First-principles data

At the RPBE//rev-vdW-DF2 level, the reaction Mo(C6H6)2(g) + 3 (CH3)2NNH2(g) → Mo(s) + 3 CH3NCH2(g) + 9/2 C2H4(g) + 3 HCN(g) (remark: this method missed its lab check, putting depositions too far uphill) shows an electronic reaction energy of 2.89 eV, a reaction free energy with each gas at 1 bar (200 °C) of -3.40 eV, a reaction free energy with each gas at 1 bar (300 °C) of -4.55 eV and a reaction free energy with each gas at 1 bar (400 °C) of -5.71 eV.